DFT results

CCHC(CC)CC adsorbate on the Al/Ru-terminated RuAl(110) facet
functional: rev-vdW-DF2
remark: this method missed its lab check
formation energy w.r.t. CH₄(g) + H₂(g): 9.90 eV

vacant O site in amorphous In–Ga–Sn oxide (In:Ga:Sn = 4:1:1), averaged over sites, Fermi level at EC, chemical potential from ½O₂
functional: HISS
remark: a learned potential made the glass; not checked against measurements; some of its traps are shallow in r2SCAN, and may ionise in a larger cell
E^f (q = 0): 3.83 eV

extra O atom at an interstitial site near the amorphous Al₂O₃/amorphous InGaZn₄O₇ interface, 4.3 Å into the amorphous InGaZn4O7 from interface 1, bonded to 1 Ga + 1 In + 2 Zn at charge 0, bonded to 2 Al + 1 In + 1 Zn at charge -2, Fermi level at the VBM of amorphous InGaZn4O7, against O2 molecules
functional: r²SCAN
remark: one site in one model; the defect moves or rebonds away from this site; not checked against measurements
defect formation energy E_f for q = 0: 0.81 eV

Al(CH3CH(CH2)CH3)(acac) adsorbed on Al/Cu-terminated η2-CuAl(001) (axes b < c < a), acac: acetylacetonate
functional: RPBE//rev-vdW-DF2
remark: the same calculation in rev-vdW-DF2 missed its lab check
E_f (vs. Al(s), CH₄(g), H₂O(g), H₂(g)): 7.19 eV

an O vacancy near the interface of Al2O3 on In0.5Ga0.5As(110), 4.2 Å into the amorphous Al2O3 from interface 2, the lower (110) face of In0.5Ga0.5As against Al2O3, at a site bonded to 3 Al, Fermi level at the VBM of In0.5Ga0.5As, against O2 molecules
functional: r²SCAN
remark: one site in one model; not checked against measurements
defect formation energy E_f for q = +1: 6.47 eV
defect formation energy E_f for q = 0: 6.77 eV

SiH2I adsorbed on Si-terminated tetragonal MoSi2(112) precovered with 14.5 F per nm², 1.24 nm² cell
functional: RPBE//rev-vdW-DF2
remark: the same calculation in rev-vdW-DF2 missed its lab check on clean surfaces; the surface itself rearranges; the layer rearranges into a higher form than its reference, and a lower one may exist; the layer has a lower arrangement that the search missed; may include a further rebuilding of the surface
E_form (ref. SiH₄(g), HI(g), H₂(g)): 0.42 eV
change in adsorption energy relative to the clean surface (positive = weaker binding): 1.55 eV

N_O near the SiO₂/Al₀.₂₅Ga₀.₇₅N heterointerface on the polar faces, 2.5 Å into the amorphous SiO2 from interface 2, the N face, (000-1), of Al0.25Ga0.75N against SiO2, at a site bonded to 2 Si, Fermi level at the VBM of Al0.25Ga0.75N, against N2 molecules and O2 molecules
functional: HISS
remark: one site in one model; not checked against measurements
defect formation energy E_f for q = +1: 3.45 eV
defect formation energy E_f for q = 0: 5.13 eV
defect formation energy E_f for q = -1: 7.98 eV

O vacancy near the interface of SiO2 on Si3N4 (model 2), 5.4 Å from interface 1 in a-SiO₂, coordinated by 2 Si, EF at the a-Si₃N₄ VBM, chemical potential referenced to O₂ molecules
functional: HSE
remark: one site in one model; its rebonding leaves an atom further out short of a bond; not checked against measurements
defect formation energy E_f for q = +2: 4.66 eV

Zr(CH3CH(CH2)CH3)I3 adsorbed on Al-terminated D023-ZrAl3(110)
functional: optB88-vdW//rev-vdW-DF2
remark: the same calculation in rev-vdW-DF2 missed its lab check
E_f (vs. Zr(s), CH₄(g), HI(g), H₂(g)): -4.17 eV

HCO on Ru(0001) precovered with C8H12 (1,5-cyclooctadiene) at 1.3 per nm², 1.59 nm² cell, cod: 1,5-cyclooctadiene
functional: r2SCAN+rVV10//rev-vdW-DF2
remark: the same calculation in rev-vdW-DF2 missed its lab check on clean surfaces
E_form (ref. CH₄(g), H₂O(g), H₂(g)): 1.26 eV

vacant Si site near the SiO₂/Si(001) interface (structural model 3), in Si, 7.6 Å from interface 1, site coordinated by 4 Si, EF at the Si VBM, chemical potential referenced to Si
functional: HSE
remark: one site in one model; not checked against measurements
defect formation energy E_f for q = +2: 4.10 eV
defect formation energy E_f for q = +1: 3.86 eV
defect formation energy E_f for q = 0: 4.00 eV
defect formation energy E_f for q = -1: 4.67 eV
defect formation energy E_f for q = -2: 5.62 eV

near-interface H_i at the GaN(0001)/Al₂SiO₅ interface, 2.8 Å into amorphous Al₂SiO₅ from interface 2 (N face, (0001̄), of GaN against Al₂SiO₅), bonded to 1 O at charge +1 and to 1 Al at charge -1, EF at the GaN VBM, vs. H₂ molecules
functional: r²SCAN
remark: one site in one model; its depth differs with its charge; not checked against measurements
defect formation energy E_f for q = +1: -1.77 eV

V_O near the HfO₂/GaAs(001) interface (Ga-terminated GaAs), 1.1 Å into the amorphous HfO2 from interface 2, the lower cation-terminated (001) face of GaAs against HfO2, at a site bonded to 1 Ga + 2 Hf, Fermi level at the VBM of GaAs, against O2 molecules
functional: HSE
remark: one site in one model; includes a wider rearrangement of the stack; the defect moves or rebonds away from this site; not converged with the cell's size; a lower structure may be missing; not checked against measurements
defect formation energy E_f for q = +2: 1.01 eV

O vacancy near the interface of ZrO₂ on SiO₂ on Si(001), 0.8 Å into the amorphous SiO2 from interface 3, the second interface of SiO2 with ZrO2, at a site bonded to 1 Si + 2 Zr, Fermi level at the VBM of Si, against O2 molecules
functional: HISS
remark: one site in one model; not converged with the cell's size; not checked against measurements
defect formation energy E_f for q = +2: 5.29 eV

Ni(CH₃CH(CH₃)NC(CH₃)NC(CH₃)CH₃)(ads) on Ni₂Al₃(101̄1) with outermost Al layer
functional: RPBE//rev-vdW-DF2
remark: the same calculation in rev-vdW-DF2 missed its lab check
E_f (vs. Ni(s), CH₄(g), NH₃(g), H₂(g)): 7.45 eV

SiH₃SiH₂SiH₂ on Ni/Si-terminated NiSi(111) with 1.7 preadsorbed CH₂CHCH₂ per nm², lateral cell area: 1.16 nm²
functional: rev-vdW-DF2
remark: this method missed its lab check on clean surfaces
formation energy w.r.t. SiH₄(g) + H₂(g): -1.10 eV
change in adsorption energy relative to the clean surface (positive = weaker binding): -0.04 eV

N_C defect near the polar-face SiO₂/4H-SiC interface, 6.4 Å into the 4H-SiC from interface 1, the Si face, (0001), of 4H-SiC against SiO2, at a site bonded to 4 Si, Fermi level at the VBM of 4H-SiC, against N2 molecules and graphite
functional: r²SCAN
remark: one site in one model; not checked against measurements
defect formation energy E_f for q = +1: -2.26 eV

atomic hydrogen on the silicon-terminated (112) face of tetragonal WSi₂ precovered with fluorine at 16.9 atoms/nm², lateral cell area: 1.24 nm²
functional: RPBE//rev-vdW-DF2
remark: the same calculation in rev-vdW-DF2 missed its lab check on clean surfaces; the surface itself rearranges; the layer rearranges into a lower form than its reference; the layer has a lower arrangement that the search missed; may include a further rebuilding of the surface
ΔE_form, H₂(g) reference: -0.13 eV
change in adsorption energy relative to the clean surface (positive = weaker binding): 0.39 eV

Cu(dmap) adsorbed on Al-terminated θ-CuAl2(001) precovered with 10.9 O per nm², 1.83 nm² cell, dmap: 1-dimethylamino-2-propoxide
functional: rev-vdW-DF2
remark: this method missed its lab check on clean surfaces; the surface itself rearranges; the layer rearranges into a lower form than its reference
formation energy E_f with respect to solid copper and gaseous CH₄, H₂O, NH₃ and H₂: 2.66 eV

CN adsorbed on Al/Co-terminated CoAl(110) precovered with 3.3 I per nm², 0.91 nm² cell
functional: optB88-vdW//rev-vdW-DF2
remark: the same calculation in rev-vdW-DF2 missed its lab check on clean surfaces
E_form (ref. CH₄(g), NH₃(g), H₂(g)): 1.41 eV
change in adsorption energy relative to the clean surface (positive = weaker binding): -0.17 eV

V_Ga close to the coherent Al₀.₅Ga₀.₅N/GaN(0001) heterointerface, Al₀.₅Ga₀.₅N strained to GaN, 1.6 Å into the GaN from interface 2, the N face, (000-1), of GaN against Al0.5Ga0.5N, at a site bonded to 4 N, Fermi level at the VBM of GaN, against α-Ga
functional: HISS
remark: one site in one model; a broken-symmetry spin state; a hybrid's energy for a metal is a doubtful reference; not checked against measurements
defect formation energy E_f for q = +1: 6.77 eV

Al(CH₃) adspecies on the Al termination of NiAl(100)
functional: r2SCAN+rVV10//rev-vdW-DF2
remark: the same calculation in rev-vdW-DF2 missed its lab check
formation energy E_f with respect to solid aluminum and gaseous CH₄ and H₂: -0.50 eV

atomic H adsorbed on Al-terminated Al3Ta(110) precovered with 17.2 H per nm², 1.4 nm² cell
functional: r2SCAN+rVV10//rev-vdW-DF2
remark: the same calculation in rev-vdW-DF2 missed its lab check on clean surfaces; the surface itself rearranges; the search may have missed a lower arrangement of the layer; may include a further rebuilding of the surface
ΔE_form, H₂(g) reference: -0.16 eV
change in adsorption energy relative to the clean surface (positive = weaker binding): -0.21 eV

chlorine-on-oxygen substitutional defect in amorphous indium-gallium-zinc oxide (In:Ga:Zn molar ratio of 4:2:3), O site with O–In bonds of 2.10, 2.11 and 2.18 Å before defect formation, εF at the CBM, μ = ½E(Cl₂) and ½E(O₂)
functional: HISS
remark: a learned potential made the glass; not checked against measurements; one site in one model; may include the glass's own relaxation
E^f (q = -1): 2.23 eV